Calculated properties

1. MgGeSe3 (R-3): r²SCAN volume 22.5 Å^3/atom